First-principles data

Calculations on K2InH5 (P4/mmm) with LDA (VWN) yield an electron effective mass of 0.39 m_e.
With r2SCAN, we obtain for MgHg2S3 (P3m1) an electron effective mass of 0.09 m_e.